* WRhPt (space group Imm2): DFT-r2SCAN spectral reflectance R(λ) at 450 nm 62 %, spectral reflectance R(λ) at 550 nm 60 %, spectral reflectance R(λ) at 633 nm 59 %, spectral reflectance R(λ) at 650 nm 59 %